Simulation summary

crystal, method, adatom–P bond length (shortest) at the lowest-barrier diffusion transition state [Å], "perpendicular height at the transition state for the most favourable hop, referenced to the clean surface's highest atom [Å]", Bader charge at the saddle point for the most favorable hop [e], Hirshfeld spin moment (absolute value) of the diffusing adatom at the top of the lowest hopping barrier [Bohr magnetons]
isolated Au adatom on the bare InP(110) surface, r²SCAN+rVV10, 2.56, 0.62, -0.24, 0.28